Simulation summary

Within HSE06, N on O's site in amorphous InGaZnO4 of low density (5.53 g/cm³) (at an O site originally bonded to Ga at 1.86 Å, Zn at 1.94 Å, In at 2.32 Å, In at 2.40 Å, Fermi level at the conduction band minimum, against ½N2 and ½O2) (remark: a learned potential made the glass; not checked against measurements, and a related check on crystals missed; a single hole may be bound too weakly; one site in one model) is found to have a defect formation energy E^f[X^q] for q = 0 of 4.96 eV.

Al(N(CH3)2) adsorbed on Mo(111) was studied in rev-vdW-DF2 (remark: this method missed its lab check), where its formation energy taking Al(s), CH4(g), NH3(g) and H2(g) as the reference states equals -0.79 eV.

Within r2SCAN+rVV10//rev-vdW-DF2, RuO adsorbed on Ru(0001) with an I precoverage of 5.9 nm⁻² (in-plane cell area 1.02 nm²) (remark: the same calculation in rev-vdW-DF2 missed its lab check on clean surfaces) is found to have a formation energy, ΔE_form, using solid Ru, H2O gas and H2 gas as references of 1.50 eV and an adsorption energy relative to that on the clean surface (positive = destabilized) of 0.20 eV.

CCHCH2CCCHCHC adsorbed on the Ir(211) surface was studied in RPBE//rev-vdW-DF2 (remark: the same calculation in rev-vdW-DF2 missed its lab check), where its formation energy relative to CH4(g) and H2(g) equals 10.21 eV.

CH3N(C)CH2 adsorbed on Rh(111) was studied in rev-vdW-DF2 (remark: this method missed its lab check), where its energy of formation from CH4(g), NH3(g) and H2(g) equals 2.81 eV.